Calculated properties

compound	symmetry	expt.	functional	bulk modulus [GPa]
Ti3ZnO	P4/mbm	-	PBEsol	165
MnCo6Si	Amm2, no. 38	-	r²SCAN	196
Na3Sn4S8	C2/m, no. 12	-	r2SCAN+rVV10	47
Sc3IrAg2	P-3m1, no. 164	-	r²SCAN	115
half-Heusler TiPtGe	-	-	r2SCAN+rVV10	172
BiMnVO5	P-1, no. 2	-	r2SCAN+U	54
rock-salt barium oxide	-	bulk modulus = 75.4 GPa (rock salt, 298 K, adiabatic, Hill average of single-crystal constants, ultrasonic pulse)	r2SCAN+rVV10	79
SrMg2Zn3	Cmmm, no. 65	-	r²SCAN	46
Zn3Te2Se	Imm2, no. 44	-	r²SCAN	54
NaLi2Bi	Fm-3m, no. 225	-	r2SCAN+rVV10	28
Ag3ZrTe4	P-43m, no. 215	-	r²SCAN	16
PbSiTe2	Pm, no. 6	-	r2SCAN+rVV10	35
Cr2GeO6	P4_2/mnm, no. 136	-	r2SCAN+U	250
HfIrGe	Pnma, no. 62	-	r²SCAN	211
Tb2ZrSe5	Pnma, no. 62	-	r²SCAN	77
Ho2Rh6B	Fm-3m	-	r²SCAN	196
kappa-gallium oxide	-	Ga2O3 (β, C2/m): bulk modulus = 185 GPa (298 K, Voigt average of measured single-crystal stiffnesses)	r²SCAN	201
pyrite-type rhodium ditelluride	-	-	r2SCAN+rVV10	109
Y3Cu2In3	P-62m, no. 189	-	r2SCAN+rVV10	74
Sb4S3	Pnma, no. 62	-	r²SCAN	7
rock-salt mercury polonide	-	-	r2SCAN+rVV10	54
Mg2SnGeP4	I-4, no. 82	-	r2SCAN+rVV10	68
Mg5Pd2In4	Pbam, no. 55	-	r²SCAN	62
Zr4BN	Imma, no. 74	-	r²SCAN	125